With r2SCAN, we obtain for a (100)-oriented orthorhombic RhPS surface (space group #29) (PS termination above Rh) a γ_surf of 1.4 J m⁻². With r2SCAN+rVV10, we obtain for a (11-20)-oriented rhombohedral NiSc7Br12 surface (space group #148) (Br termination above Br, Br and Sc) a γ_surf of 0.3 J m⁻². With r2SCAN, we obtain for a (20-1)-oriented monoclinic Sr2Cu2S3 surface (space group #12) (Cu termination above S) a γ_surf of 0.5 J m⁻². With r2SCAN, we obtain for a (010)-oriented orthorhombic Al2GeO5 surface (space group #63) (2 O termination above 2 Al) a γ_surf of 1.5 J m⁻². Calculations on a (101)-oriented tetragonal BaCo2Ge2 surface (space group #139) (Ge termination above Co) with r2SCAN yield a γ_surf of 1.1 J m⁻². With r2SCAN, we obtain for the (111) surface of Y2Ru4IrB4 (space group Fmmm) (ending in half a plane of Ru over Y) a γ_surf of 2.3 J m⁻². With r2SCAN, we obtain for a (100)-oriented monoclinic Y5Ta2O12 surface (space group #12) (Y termination above Y and 2 O) a γ_surf of 1.6 J m⁻². With r2SCAN, we obtain for a (111)-oriented monoclinic potassium selenate tellurate surface (space group #15) (KH2 termination above K) a γ_surf of 0.3 J m⁻². Calculations on the (0001) surface of Ho2O2S (space group P-3m1) (ending in O over Ho) with r2SCAN yield a γ_surf of 1.1 J m⁻². Calculations on a (100)-oriented tetragonal Ba3GeO5 surface (space group #140) (Ba termination above 2 O) with r2SCAN yield a γ_surf of 0.8 J m⁻². Calculations on a (110)-oriented face-centered cubic metallic lead surface (half a plane of Pb termination above Pb) with r2SCAN yield a γ_surf of 0.3 J m⁻². In experiments on Pb (Fm-3m), the mean surface energy is 0.56 J/m² (generally measured just below the melting point). Calculations on a (100)-oriented monoclinic BaZrSiO5 surface (space group #15) (O termination above O and BaZrSiO) with r2SCAN yield a γ_surf of 0.5 J m⁻². Calculations on a (10-2)-oriented monoclinic LiSr2ReN4 surface (space group #11) (SrN (out of Sr2N) termination above Sr (out of Sr2N) and N) with r2SCAN yield a γ_surf of 0.7 J m⁻². Calculations on the (10-11) surface of Mn5Si3-type Zr5Si3 (space group P63/mcm) (ending in half a plane of Zr over Si) with r2SCAN yield a γ_surf of 2.1 J m⁻². Calculations on a (001)-oriented tetragonal Fe3Ir surface (space group #123) (half a plane of Fe termination above FeIr) with r2SCAN yield a γ_surf of 2.9 J m⁻². Calculations on a (100)-oriented orthorhombic Zr2Pd2Au surface (space group #63) (Pd termination above Zr) with r2SCAN yield a γ_surf of 1.9 J m⁻².